Simulation summary

[r2SCAN on HSE06 geometries] 4H-carborundum, defect pair of substitutional vanadium on the Si site and antisite Si on the C sublattice, 4H polytype, charge +2, spin 1/2, on the hexagonal site of C and the hexagonal site of Si, about Cs symmetry, nucleus: V with 4 C at 2.14 to 2.39 Å and 6 Si at 2.17 to 2.64 Å, part of the defect and with the most spin: integrated spin magnetization in the atom's Voronoi volume = 0.836 electrons
[r2SCAN on HSE06 geometries] monoclinic hafnium(IV) oxide, defect pair of substitutional Nb on the Hf site and substitutional C on the O site, charge +2, spin 1/2, on the O site with 3 Hf at a mean 2.08 Å, about C1 symmetry, nucleus: Hf with 7 O at 2.02 to 2.24 Å, 3.1 Å from the atom with the most spin: integrated spin magnetization in the atom's Voronoi volume = 0.011 electrons